Compound, Symmetry, Functional, Resistivity–mean free path product [10⁻¹⁶ Ω m²], ρ0λ along the optimal transport axis [10⁻¹⁶ Ω m²], ρ × λ (worst-case axis) [10⁻¹⁶ Ω m²], Current spin polarization P (majority minus minority) [%]
Ga2ZnY, Cmcm, r²SCAN, 18.4, 15.5, 28.9, 0.00
Ag4Pd4Au2Po4Te7, C2/m, r2SCAN+rVV10, 20.7, 19.3, 22.8, 0.00
Al6RhCo, P-6m2, r²SCAN, 23.8, 23.4, 24.5, 0.00
Fe3Ni, Fm-3m, r²SCAN, 8.5, 8.5, 8.5, 80